Calculated properties

We ran LDA on a thin film exposing the (100) face of K$_{2}$CdGeSe$_{4}$ (thickness ≈ 8 Å, indices referred to the ordered cell, Te substituted for the outermost Se) and found that its IP is 5.37 eV.